DFT results

ordered Ga0.5Al0.5N [P3m1, trigonal], neutral vacancy on the N sublattice (next to 3 Al and 1 Ga), 32-atom supercell, elemental reference states
functional: PBE
formation energy: 5.08 eV

ZrNbO4 [P-4m2], neutral Zr vacancy, 24-atom cell, from the pure elements
functional: LDA
remark: doubtful: it includes the strain energy of another functional's geometry
formation energy: 5.46 eV